Within HSE06, a Fe interstitial defect (Feᵢ) in 4H-SiC in P6₃mc, #186 (4H polytype, charge +1, spin 3/2, about C3v symmetry, nucleus: Si with 4 C at 1.86 to 1.94 Å and 1 Fe at 2.48 Å, 2.48 Å from the atom with the most spin, mean of 3 alike) (remark: the isotropic part lacks core polarization) is found to have a smallest-magnitude principal value of the ²⁹Si hyperfine tensor of -3.31 MHz, a middle principal silicon-29 HFC value by magnitude of -4.78 MHz and a silicon-29 hyperfine interaction along the principal axis of strongest coupling of -6.07 MHz.
Within HSE06, N-site P (P_N) in β-Si₃N₄ in P6₃/m, #176 (charge +1, spin 1/2, on the N site with 3 Si at a mean 1.73 Å, about C3h symmetry, nucleus: Si with 4 N at 1.72 to 1.73 Å, 4.38 Å from the atom with the most spin, mean of 6 alike) (remark: this charge is never the stable one; the isotropic part lacks core polarization) is found to have a smallest-magnitude principal value of the ²⁹Si hyperfine tensor of -0.32 MHz, a middle principal silicon-29 HFC value by magnitude of -0.42 MHz and a silicon-29 hyperfine interaction along the principal axis of strongest coupling of -1.07 MHz.
A Zn substitutional (Zn_Si) in Si (charge -1, spin 1/2, about Cs symmetry, nucleus: Si with 4 Si at 2.36 to 2.37 Å, 3.81 Å from the atom with the most spin, mean of 2 alike) was studied in HSE06 (remark: the isotropic part lacks core polarization), where its smallest-magnitude principal value of the ²⁹Si hyperfine tensor equals -11.3 MHz, its middle principal silicon-29 HFC value by magnitude equals -11.9 MHz and its silicon-29 hyperfine interaction along the principal axis of strongest coupling equals -26.3 MHz.
The C–Al complex (C_Si–Al_Si) in α-quartz SiO₂ (charge +1, spin 1, about C1 symmetry, nucleus: Si with 4 O at 1.59 to 1.68 Å, 4.41 Å from the atom with the most spin) was studied in HSE06 (remark: the isotropic part lacks core polarization), where its smallest-magnitude principal value of the ²⁹Si hyperfine tensor equals 13.4 MHz, its middle principal silicon-29 HFC value by magnitude equals 14.1 MHz and its silicon-29 hyperfine interaction along the principal axis of strongest coupling equals 14.9 MHz.
Within HSE06, an oxygen divacancy (V_O–V_O) in sinoite (Si₂N₂O) (charge -1, spin 1/2, about Cs symmetry, nucleus: Si with 3 N at 1.76 to 1.80 Å and 1 Si at 2.44 Å, 2.85 Å from the atom with the most spin, mean of 2 alike) (remark: the isotropic part lacks core polarization) is found to have a smallest-magnitude principal value of the ²⁹Si hyperfine tensor of -1.31 MHz, a middle principal silicon-29 HFC value by magnitude of -3.37 MHz and a silicon-29 hyperfine interaction along the principal axis of strongest coupling of -26.2 MHz.
Si-site Cu (Cu_Si) in zincblende SiGe in F4̄3m, #216 (an ordered alloy, charge -2, spin 1/2, about Cs symmetry, nucleus: Si with 4 Ge at 2.41 Å, 2.41 Å from the atom with the most spin, mean of 2 alike) was studied in HSE06 (remark: the isotropic part lacks core polarization), where its smallest-magnitude principal value of the ²⁹Si hyperfine tensor equals -10.5 MHz, its middle principal silicon-29 HFC value by magnitude equals -11.8 MHz and its silicon-29 hyperfine interaction along the principal axis of strongest coupling equals -20.9 MHz.